| formula | space group | measured | method | remark | result |
|---|---|---|---|---|---|
| CaTi4N5 | I4/m | - | DFT (r2SCAN) | - | ΔH_f -1.71 eV per atom |
| alpha-cristobalite silica | - | bulk modulus 16.4 GPa (α-cristobalite, 298 K, adiabatic) | r2SCAN+rVV10 | - | K_0 18 GPa |
| zircon-type yttrium arsenate | - | - | DFT (r2SCAN) | - | static k value 9.3 |
| Sc3Ga5O12 | Cm | - | r2SCAN for the defects, against the other code's G0W0 band edges | - | E_CBM(G0W0) − E_F at the n-type doping limit -0.10 eV |
| MgRh3 | Imm2 | - | DFT (r2SCAN) | - | volume 14.1 Å³ per atom |
| PrIrAl6 | P4/mmm | - | DFT (r2SCAN) | 4f moments left out | magnetization M 0.00 μ_B/atom |
| Zr2ZnAs | Amm2 | - | DFT (r2SCAN) | - | density 7.20 g/cm^3; energy relative to competing phases 56 meV per atom; cohesive energy (E_coh) 4.77 eV per atom; DOS(E_F) 0.55 per eV per atom |
| Zr2MoIn | Fm-3m | - | DFT (r2SCAN) | - | volume 20.3 Å³ per atom |